Computed values

| compound | symmetry | method | remark | highest phonon wavenumber at q = 0 (without LO–TO splitting) [1/cm] |
|---|---|---|---|---|
| rhombohedral Co3PtNi3 | R3m | PET-OMat-S (machine-learned potential) | without LO-TO splitting | 275 |
| monoclinic CoPt2NiSi4 | Pm | MACE-MPA-0 (machine-learned potential) | without LO-TO splitting | 391 |